Simulation summary

When the (10-10) surface of MgO (space group P63/mmc) is calculated with r²SCAN, the ionization energy is 4.95 eV. In the lab, MgO (Fm-3m) shows an ionisation energy of 9.1 eV (UPS). We ran r²SCAN on the (11-20) face of Ga7ZnTe8 (space group No. 160) and found that its surface energy per unit area is 0.42 J/m^2. We ran r2SCAN+rVV10 on TcReV2 (space group No. 225) and found that its net spin moment is 0.00 μB per atom. We ran GGA-PBE on the (110) surface of TaTc (space group Pm-3m) and found that its work function φ is 4.61 eV. When Nd2NiGe3 (space group Imm2) is calculated with r²SCAN, the ΔH_f is -0.83 eV atom⁻¹. We ran r²SCAN on CdMgTe2 (space group No. 160) and found that its net spin moment is 0.00 μB per atom. When CuI:Zn ([Zn] = 10^15 cm⁻³, growth temperature 200 °C, anion share 0.85) is calculated with HSE (33% exact exchange) with PBEsol spin-orbit shift, the acceptor level measured from the valence-band edge is 0.150 eV. We ran r2SCAN+rVV10 on the (100) face of AuNa5O2Se (space group No. 123) and found that its E_vac − E_CBM with the slab's XC functional is 2.15 eV and its ionisation potential (IP) with the slab's exchange-correlation functional is 4.13 eV. We ran r²SCAN on PdLa2BaO5 (space group No. 127) and found that its shear modulus G is 52 GPa and its Young's modulus is 137 GPa. When PdLiH (space group No. 123) is calculated with GGA-PBEsol, the theoretical density is 6.50 g/cm³ and the electronic density of states at the Fermi level N(E_F) is 0.18 per eV per atom. When Ru2CaSi2 (space group No. 139) is calculated with r²SCAN, the cell volume per atom is 16.9 Å3/atom. We ran HSE06 on wolframite-type scandium tantalate (space group No. 13) and found that its calculated energy gap is 5.81 eV.